According to HSE06 on r2SCAN geometries, In-site-doped In₂O₃ (Ia-3) with [Te]/([Te] + [In]) = 3.12% (9.5×10²⁰ cm⁻³) (r2SCAN cell dimensions of the dopant-free crystal, periodic neutral dopants on 6-coordinate sites with O ligands, local point group 3, spin-orbit effects excluded) (remark: this method missed its lab check; another form is close in energy, and other methods may prefer it) has a calculated band gap change of the undoped host at the same electron concentration in a jellium background of -0.108 eV, a blue shift of the absorption edge of the undoped host at the same electron concentration in jellium of 1.134 eV, an electron optical mass in the jellium-doped pure host at equal carrier density of 0.368 m₀ and a bare plasma frequency ω_p of the dopant-free host with equally many electrons in jellium of 1.89 eV.

According to r2SCAN with semicore states, an O atom (bonded to 2 In and 2 Ga at 1.87 to 2.51 Å) in amorphous In-Ga oxide (In:Ga = 1:2) (defect-free, quenched sample 5) (remark: such values missed their lab check; a learned potential made the glass) has a ¹⁷O quadrupolar coupling constant C_Q of 4.55 MHz.

At the ωB97X-D3(BJ) level, the transition state of the gas-phase protolysis Rh(hfac)(CO)2 + HCOOH → Rh(HCOO)(CO)2 + Hhfac (singlet path; Hhfac: hexafluoroacetylacetone (enol), hfac: hexafluoroacetylacetonate) shows a magnitude of the imaginary wavenumber of 296 1/cm and a Hirshfeld partial charge summed over the first reactant's atoms of 0.10 e.

According to r2SCAN with semicore states, a Zn atom (bonded to 4 O at 1.90 to 2.15 Å) in a-Ga-Zn-O (cation ratio Ga:Zn = 1:1) (pristine, quenched model 3) (remark: such values missed their lab check; a learned potential made the glass) has a QCC C_Q for Zn-67 of -30.7 MHz.